- NdNiRuSb2 (001) surface (space group P4/nmm, no. 129): PET-MAD transition-state energy for CO dissociation (MLIP energies and geometries) 0.84 eV, ΔE_ads of undissociated CO (relaxed and computed with an ML potential) -0.78 eV, co-adsorption energy of neighbouring CO fragments from a machine-learning interatomic potential at its own optimised geometries -0.23 eV